Calculated properties

We ran r2SCAN+rVV10 on BiTeCl (#186) (at 300 K) and found that its upper cut-off frequency enclosing 50% of the integrated spectral thermal conductivity κ(ω) for 100 nm grains is 37 cm⁻¹ and its upper cut-off frequency enclosing 90% of the integrated spectral thermal conductivity κ(ω) for 100 nm grains is 101 cm⁻¹.

When K3CrO4 (Fmm2) is calculated with r2SCAN+U, the isochoric specific heat capacity (298 K) is 0.703 kJ/(kg K).

When K₂Se₂ (#189) is calculated with r2SCAN+rVV10, the 1D u_rms(K) at 298 K is 0.155 Å and the 1D u_rms(Se) at 298 K is 0.150 Å.

When SiSeS (#46) is calculated with r2SCAN+rVV10, the high-frequency edge of the phonon DOS is 601 cm⁻¹, the highest zone-centre LO frequency is 592 cm⁻¹, the ⟨ω_ph⟩ is 260 cm⁻¹, the Debye temperature from the first moment of the phonon density of states is 498 K, the max. phononic bandgap width is 42 cm⁻¹ and the zero-point energy is 48.3 meV per atom.

When p-type carriers in RbCuO (#139) is calculated with r2SCAN with spin–orbit coupling (remark: The undoped crystal's own electrons and holes change the coefficient by 10 μV/K or more up to 10¹⁸ per cm³ at 900 K, and the second set's often at heavier doping and lower temperature too. Those values hang on the gap, and on giving electrons and holes the same relaxation time. r2SCAN usually makes a gap too narrow; The holes are so heavy that they may hop rather than move in bands, which the calculation assumes), the Seebeck coefficient α for a doping density of 1e+18/cm³ at 600 K is 762 uV/K, the Seebeck coefficient α for a doping density of 1e+19/cm³ at 600 K is 564 uV/K, the Seebeck coefficient α for a doping density of 1e+20/cm³ at 600 K is 365 uV/K and the Seebeck coefficient α for a doping density of 1e+21/cm³ at 600 K is 156 uV/K.

When conduction-band electrons in BaSbO(BO₃) (#62) is calculated with r2SCAN with spin–orbit coupling, the maximum PF/τ at 300 K is 10 ×10¹⁰ W/(m K² s), the maximum PF/τ at 600 K is 27 ×10¹⁰ W/(m K² s) and the maximum PF/τ at 900 K is 39 ×10¹⁰ W/(m K² s).

When SbAsP₂ (#8) is calculated with r2SCAN+rVV10 and r2SCAN, the ⟨ε_∞⟩ is 19.10.

We ran r²SCAN on BaBiF7 (Pa-3) (at 300 K) and found that its median phonon mean free path for heat conduction is 7.7 nm, its v_median of heat-carrying phonons is 1.6 km s⁻¹ and its median phonon lifetime (heat-carrying modes) is 4.6 ps.

We ran r2SCAN+rVV10 on KHo₂CuSe₄ (#63) (remark: without LO-TO splitting) and found that its top zone-centre optical mode is 215 cm⁻¹.

When Hf(SeO₃)₂ (#146) is calculated with r2SCAN+rVV10, the high-frequency edge of the phonon DOS is 933 cm⁻¹.

We ran r2SCAN with spin–orbit coupling on HgCrO₄ (#63) and found that its intrinsic electron or hole concentration at 900 K is 9.9e+15 per cm³.

When Ce₃Ga (#221) is calculated with r²SCAN (remark: has imaginary modes; without LO-TO splitting), the top zone-centre optical mode is 123 cm⁻¹.